DFT results

crystal	symmetry	case	functional	remark	result
CCHCH₂CHCCHCHC adsorbed on the Pt(111) surface	-	-	RPBE//rev-vdW-DF2	the same calculation in rev-vdW-DF2 missed its lab check	formation energy relative to CH₄(g) and H₂(g) 10.74 eV
reaction of H₃PO₄ with Ge(OH)₃–OGe(OH)₃ (model compound for GeO₂) that cleaves the Ge–O linkage in aqueous solution	-	6 further explicit waters, etchant at 1 mol/L, associative path	ωB97M-V/SMD//B3LYP-D4	this method missed its lab check; no saddle was found, so a constrained structure stands in for it	Gibbs free energy of TS3 (Ge-O bond cleavage) relative to the separated reactants at 25 °C 29.9 kJ/mol
hydroxylated (0001) surface of α-Al₂O₃ with a bridging OH density of 15.3 nm⁻²	-	C atom (in a molecule with no bond to the surface; bonded to 3 H and C; one of 3 alike) of intact adsorbed tBuCOOH, coverage 0.73 per nm²	HSE06 ΔSCF on r2SCAN+rVV10 geometries	-	C 1s BE (vs. E_vac of the adsorbate-free surface, one-point calibration to experiment) 289.79 eV
Ru	P63/mmc	solute Mn on the (0001) surface, unreconstructed, with the A step (close-packed, with a square microfacet), on the vicinal (01-19) surface with terraces 10.5 Å wide on average, between A and B steps in turn, one Mn per 8.1 Å of step, with Mn in place of a top-layer Ru atom at the step's foot	GGA-PBEsol	-	atomic magnetic moment of manganese 2.7 μB